Simulation summary

Q: What does DD-PBE0 on HSE06 geometries give for a substitutional Co impurity at the Zr site in m-ZrO2 (charge +1, spin 2, about C1 symmetry, nucleus: Zr with 7 O at 2.04 to 2.28 Å, 3.15 Å from the atom with the most spin) (remark: not checked against measurements; a lower, rearranged state exists; the ground state is unsure)?
A: The ⁹¹Zr quadrupole coupling constant CQ is -27.0 MHz.

Task: estimate the DD-PBE0 on HSE06 geometries result for the O vacancy neighboring a substitutional La impurity at the Hf site in HfZrO4 (hafnium zirconium oxide) (Pc, No. 7) (polar orthorhombic phase, Hf and Zr in alternate (001) planes, charge +2, spin 1/2, on the O site with 2 Hf and 1 Zr at a mean 2.11 Å, about C1 symmetry, nucleus: Zr with 7 O at 2.03 to 2.28 Å, 2.28 Å from the atom with the most spin) (remark: the defect's images may have set the spin's place).
Answer: ⁹¹Zr quadrupole coupling constant CQ -34.9 MHz and N↑ − N↓ in the atom's Voronoi cell -0.005 electrons